r²SCAN+rVV10 run on Na18LiSr2Mg19RhBi19 (P1) (remark: the magnetic order is undecided) finished: net spin moment = 0.02 μB/atom